Simulation summary

At the r²SCAN level, the F-43m InAs host with sulfur incorporated at 1.56% of the arsenic lattice positions (2.8×10²⁰ cm⁻³) (ordered neutral dopants, r2SCAN+rVV10 lattice parameters of the pristine host, spin-orbit coupling neglected) (remark: not checked against measurements; the sampled k-points may miss some valleys) shows an EF relative to the CB edge of 1.205 eV. At the ωB97M-V//r2SCAN+rVV10 level, adsorbed N2H4 on hydroxylated anatase-TiO2(001), 4.7 terminal OH/nm² (intact molecule, surface coverage 0.78 nm^-2) (remark: not checked against measurements; the real surface's reconstruction is left out) shows an adsorption energy (negative if bound) of -1.09 eV. At the HSE level, a La_Hf center in m-hafnium(IV) oxide shows a minimum La–O interatomic distance in charge state +1 of 2.22 Å, a La off-site displacement, q = +1 of 0.12 Å, a minimum La–O interatomic distance in charge state -1 of 2.22 Å and a La off-site displacement, q = -1 of 0.11 Å. According to r²SCAN, an In atom (bonded to 5 O at 2.04 to 2.17 Å) in amorphous mixed oxide of indium, gallium and zinc in the atomic proportions 4:2:3 (melt-quench model no. 6, without defects) (remark: such values missed their lab check, which had only other elements; a learned potential made the glass) has a quadrupole coupling constant C_Q of ¹¹⁵In of -122 MHz and an electric field gradient asymmetry parameter of 0.37. At the r2SCAN+rVV10 level, single-layer SnS with the SnS structure (-4% equibiaxial strain, uniform 180° polarization switching, no cell relaxation) (remark: not checked against measurements) shows a transition barrier between opposite polarization states of 35.96 meV per 4-atom cell. According to RPBE//rev-vdW-DF2, adsorbed PH3 on Si-terminated Mo3Si(110) (remark: the same calculation in rev-vdW-DF2 missed its lab check on binding energies) has a Gibbs free energy change on adsorption (harmonic) at 200 °C and 10 Pa of 0.41 eV, a Gibbs free energy change on adsorption (harmonic) at 300 °C and 10 Pa of 0.65 eV and a Gibbs free energy change on adsorption (harmonic) at 400 °C and 10 Pa of 0.88 eV. According to HSE06 on r2SCAN+rVV10 geometries, polar orthorhombic (Pca21) HfO2 with Mn on 6.25% of the cation sites and compensating vacancies on 3.12% of the O sites (zero stress, single Hf30Mn2O62 SQS, homogeneous polarization switching via the tetragonal phase) has a theoretical band gap (at the transition state) of 4.04 eV. According to ωB97M(2)//PBE0-D3(BJ), the gas-phase reaction HfCl3(NiPr2) → HfHCl3 + iPrN=CMe2 (remark: not checked against measurements; the saddle lies below the separated products) has an enthalpy of activation at 298 K (one step) of 169.6 kJ/mol.